Q: What does r2SCAN+rVV10 give for cubic TaMoCo<sub>4</sub> [F-43m, no. 216] (in the unit cell of HfMoCo<sub>4</sub>)?
A: The net moment is 1.24 μB per atom.

Task: estimate the DFT-LDA result for cubic Mg<sub>3</sub>NiO<sub>4</sub> [Pm-3m, no. 221] (-1.5% uniaxial deformation along [110]).
Answer: net moment 0.00 μB per atom

Q: What does DFT-LDA give for Ni3Cu [P4/mmm]?
A: The net moment is 0.39 μB per atom.

Q: What does LDA+U give for cubic Cs<sub>2</sub>CuPbF<sub>6</sub> [Fm-3m, no. 225] (in the unit cell of Cs<sub>2</sub>AgPbF<sub>6</sub>)?
A: The net moment is 0.10 μB per atom.

Task: estimate the DFT-LDA result for tetragonal BaMn<sub>2</sub>As<sub>2</sub>O [P4/mmm, no. 123].
Answer: net moment 0.00 μB per atom

Q: What does HSEsol give for Ba2ScRuO6 [Fm-3m, cubic] (remark: not the ground state)?
A: The net moment is 0.30 μB per atom.

Q: What does r2SCAN meta-GGA give for CuMnAs [P4/nmm] (-3% biaxial strain in the (001) plane) (remark: not the ground state; doubtful: it relaxed to a cell whose proportions differ from the given one's by over 8%)?
A: The net moment is 1.42 μB per atom.

Q: What does DFT (PBEsol) give for tetragonal WFe<sub>2</sub>ScN [P4/mmm, no. 123]?
A: The net moment is 0.00 μB per atom.

Task: estimate the mBEEF result for rutile MoO<sub>2</sub> [P4<sub>2</sub>/mnm, no. 136].
Answer: net moment 0.67 μB per atom

Q: What does HSE06 hybrid DFT give for orthorhombic Au<sub>2</sub>MnZrSe<sub>4</sub> [Fmm2, no. 42]?
A: The net moment is 0.00 μB per atom.

Q: What does rev-vdW-DF2 give for hexagonal CeAgGe [P6<sub>3</sub>mc, no. 186]?
A: The net moment is 0.33 μB per atom.

Task: estimate the PBEsol+U result for tetragonal CeScSi [I4/mmm, no. 139].
Answer: net moment 0.34 μB per atom

Q: What does DFT (PBEsol) give for orthorhombic Ru<sub>2</sub>Cu<sub>2</sub>Co [Immm, no. 71] (in the unit cell of Ru<sub>2</sub>Rh<sub>2</sub>Co)?
A: The net moment is 0.24 μB per atom.

Task: estimate the r2SCAN meta-GGA result for hexagonal VFeSb [P6<sub>3</sub>/mmc, no. 194] (+1.5% uniaxial deformation along [1-100]) (remark: doubtful: the cells may be in different spin or electronic states, so their differences needn't come from the stated change).
Answer: net moment 1.22 μB per atom

Task: estimate the DFT-LDA result for tetragonal CaCoMnGe<sub>2</sub> [I-4m2, no. 119] (ε<sub>biax</sub> = +1% in the (001) plane).
Answer: net moment 0.42 μB per atom

Task: estimate the DFT (PBEsol) result for cubic Sr<sub>6</sub>AlFeO<sub>2</sub> [Fm-3m, no. 225] (remark: doubtful).
Answer: net moment 0.19 μB per atom

Q: What does HSE06+D3(BJ) give for trigonal SnVS<sub>3</sub>Se [P3m1, no. 156]?
A: The net moment is 0.20 μB per atom.

Task: estimate the PBEsol+SOC result for trigonal TiVBr<sub>6</sub> [P-31m, no. 162] (in the unit cell of HfVBr<sub>6</sub>).
Answer: net moment 0.00 μB per atom

Q: What does HSE06 hybrid DFT give for hexagonal TiCoGe [P-62m, no. 189] (ε<sub>biax</sub> = +3.6% in the (0001) plane)?
A: The net moment is 0.54 μB per atom.

Task: estimate the r2SCAN+rVV10 result for tetragonal CoGa<sub>2</sub>Se<sub>4</sub> [I-42m, no. 121] (ε<sub>biax</sub> = -0.75% in the (001) plane).
Answer: net moment 0.00 μB per atom

Task: estimate the r2SCAN+rVV10 result for orthorhombic MnPt<sub>5</sub> [Cmmm, no. 65].
Answer: net moment 0.86 μB per atom

Task: estimate the r2SCAN+SOC result for cubic VFe<sub>3</sub> [Pm-3m, no. 221] (-0.5% uniaxial deformation along [111]) (remark: doubtful).
Answer: net moment 1.19 μB per atom

Q: What does PBEsol+SOC give for VAg2 [Cmcm] (remark: not the ground state)?
A: The net moment is 0.58 μB per atom.

Q: What does r2SCAN+rVV10 give for CaFe2I6 [C2/m]?
A: The net moment is 0.89 μB per atom.

Q: What does r2SCANh give for rhombohedral GdGaO<sub>3</sub> [R-3c, no. 167] (in the unit cell of GdAlO<sub>3</sub>)?
A: The net moment is 1.40 μB per atom.

Task: estimate the DFT (PBEsol) result for monoclinic K<sub>2</sub>SrNi<sub>2</sub>S<sub>4</sub> [C2/m, no. 12].
Answer: net moment 0.25 μB per atom

Task: estimate the LAK result for full-Heusler MnCo<sub>2</sub>Ge (+0.8% uniaxial deformation along [111]).
Answer: net moment 1.27 μB per atom
Experiment gives unstrained MnCo2Ge (Heusler, Fm-3m) a saturation moment per atom of 1.23 μB.

Task: estimate the LAK result for monoclinic NaAgFeBr<sub>4</sub> [P2/m, no. 10].
Answer: net moment 0.57 μB per atom

Q: What does r2SCAN meta-GGA give for cubic NiAlAs [F-43m, no. 216] (in the unit cell of NiAlP)?
A: The net moment is 0.00 μB per atom.

Q: What does DFT (PBEsol) give for CoPt3O6 [Cmmm] (at 4 GPa) (remark: not the ground state)?
A: The net moment is 0.30 μB per atom.

Q: What does HISS give for CoPt2Cu [Pmmm]?
A: The net moment is 0.69 μB per atom.

Q: What does r2SCAN+SOC give for Mg2EuAs2 [P-3m1, trigonal]?
A: The net moment is 1.40 μB per atom.